Computed values

Task: estimate the r2SCAN meta-GGA result for CoIn<sub>8</sub>P<sub>7</sub>F<sub>48</sub> (P-1).
Answer: bulk modulus B<sub>0</sub> 16 GPa